DFT results

* 3C-silicon carbide [#216]: PBE (remark: doubtful: it includes the strain energy of another functional's geometry) energy relative to the R3m phase -0.21 meV per atom